Within ωB97X-D3(BJ), the saddle point for gas-phase formation of GeCl3SiCl3 from GeCl4 and SiCl2 by insertion (singlet pathway) is found to have a distance between the Ge and Cl atoms of the bond being broken of 2.26 Å, a MBO of the breaking Ge–Cl bond of 0.73, a bond-forming Ge···Si distance of 2.62 Å, a Mayer bond order (MBO) of the Ge–Si bond being formed of 0.55, a bond-forming Si···Cl distance of 2.55 Å and a Mayer bond order (MBO) of the Si–Cl bond being formed of 0.47. Within LAK on r²SCAN geometries, a Zn atom (bonded to 4 O; 3.74 Å from the defect) at an O vacancy (charge 0; the missing O was bonded to 1 In, 1 Ga and 2 Zn; nearest metals Ga at 1.6 Å, Zn at 1.9 Å, Zn at 2.5 Å, In at 2.5 Å and Ga at 3.5 Å) in amorphous InGaZnO4 quenched at 3 K/ps (remark: such values missed their lab check; a learned potential made the glass) is found to have a ⁶⁷Zn C_Q of 27.4 MHz. The surface step with line direction [1-11] on the (110) plane of elemental tantalum (Ta) [Im-3m] (non-reconstructed (3 2 -1) vicinal slab, 1 ML step height, 6.7 Å terrace width) was studied in DFT-PBEsol (remark: the same calculation in r2SCAN+rVV10 missed its lab check), where its step energy per repeat unit along the edge equals 535 meV and its E_step per unit length equals 188.3 meV/Å. Substitutional As next to a lattice vacancy in elemental silicon (Si) (charge 0, spin 1/2, about Cs symmetry, nucleus: Si with 4 Si at 2.36 Å, 5.91 Å from the atom with the most spin) was studied in r²SCAN on HSE06 geometries (remark: the isotropic part lacks core polarization), where its A_iso(²⁹Si) equals -13.1 MHz and its ²⁹Si anisotropic HFCC A_aniso (A∥ = A_iso + 2A_aniso) equals -1.93 MHz. Within DFT-PBEsol, Yb-doped antipolar orthorhombic Pbca ZrO2 with 6.25% Yb on the cation sites and 1.56% charge-compensating O vacancies on the O sites (σ = 0, single SQS configuration, Zr30Yb2O63) (remark: not checked against measurements) is found to have a smallest of the three pseudocubic lattice parameters of 5.035 Å, a middle pseudocubic lattice parameter of 5.096 Å and a longest pseudocubic lattice constant of 5.255 Å. Within PBE0-D3(BJ), the gas-phase reaction SiCl3(OiPr) → SiCl3(OH) + propene (remark: not checked against measurements) is found to have a 298 K reaction enthalpy of 76.6 kJ/mol and a reaction entropy at 298 K and 1 bar of 184 J/(mol K). the gas-phase reaction WF3(OH)3 → WF2(OH)3 + F was studied in a collision-limit estimate on CCSD(T)//PBE0-D3(BJ) (remark: not checked against measurements), where its log10 of the upper-bound first-order rate constant (s⁻¹) in the high-pressure limit at 200 °C equals -32.2, its log10 of the upper-bound first-order rate constant (s⁻¹) in the high-pressure limit at 300 °C equals -23.5 and its log10 of the upper-bound first-order rate constant (s⁻¹) in the high-pressure limit at 400 °C equals -17.4. Within DFT (r2SCAN), ruthenium monoaluminide (RuAl) [Pm-3m] (constant hydrostatic P = −2 GPa, (110)[001] shear, other σij relaxed, stress and strain referenced to the state under P alone) (remark: run without spin, though a magnetic state lies lower at the highest stress) is found to have an interatomic distance of the most elongated Ru-Al neighbor pair at 0% applied shear strain of 2.589 Å, an interatomic distance of the most elongated Ru-Al neighbor pair at 1.4% applied shear strain of 2.607 Å, an interatomic distance of the most elongated Ru-Al neighbor pair at 3.5% applied shear strain of 2.636 Å, an interatomic distance of the most elongated Ru-Al neighbor pair at 7% applied shear strain of 2.688 Å, an interatomic distance of the most elongated Ru-Al neighbor pair at 10.5% applied shear strain of 2.746 Å and an interatomic distance of the most elongated Ru-Al neighbor pair at 14% applied shear strain of 2.808 Å.